Q: What does r²SCAN+U give for V2Ca3Na2F12 (space group C2/m, No. 12)?
A: The density is 3.14 g/cm3 and the energy relative to the most stable decomposition products is 42 meV atom⁻¹.